- FrNa2SbS4 (I-42m, #121): r2SCAN+rVV10 magnitude of e²qQ/h at the S site 32.3 MHz, highest ν_NQR(S) 16.2 MHz
- Li2SrNb2O7 (Cmcm): DFT (r2SCAN) magnitude of e²qQ/h at the Sr site 21.5 MHz, highest ν_NQR(Sr) 3.49 MHz, principal EFG component Vzz at the Nb site -5.85 ×10²¹ V/m², EFG asymmetry parameter η at the Nb site 0.13, magnitude of e²qQ/h at the Nb site 45.3 MHz, highest ν_NQR(Nb) 7.53 MHz
- TaNb6Pd (Pm-3, #200): DFT (r2SCAN) avg. Bader vol. (Ta) 20.2 Å3, avg. Bader vol. (Nb) 16.9 Å3, avg. Bader vol. (Pd) 21.5 Å3
- ScZr2Cu3 (Cmmm): DFT (r2SCAN) principal EFG component Vzz at the Sc site -0.58 ×10²¹ V/m², EFG asymmetry parameter η at the Sc site 0.32, magnitude of e²qQ/h at the Sc site 3.11 MHz, highest ν_NQR(Sc) 0.659 MHz
- Ca8CuGa2 (C2/m, #12): DFT (r2SCAN) Cu 3d PDOS per atom integrated over occupied states 9.9, Cu 3d-band center vs. EF (occupied states) -2.64 eV, Ga 4s PDOS per atom integrated over occupied states 1.7, Ga 4s-band center vs. EF (occupied states) -5.68 eV, Ga 4p PDOS per atom integrated over occupied states 3.8, Ga 4p-band center vs. EF (occupied states) -1.07 eV
- Ba4SrO5 (I4/m, #87): DFT (r2SCAN) me* 0.53 m_0
- PrGa (Cmcm, #63): DFT (r2SCAN) avg. Bader vol. (Pr) 25.1 Å3, avg. Bader vol. (Ga) 28.9 Å3
- Rb2PbUTe4 (P2/m, #10): r2SCAN+rVV10 conduction-band effective mass along b 2.5 m_0, effective mass of electrons in the [10−1] direction 9.7 m_0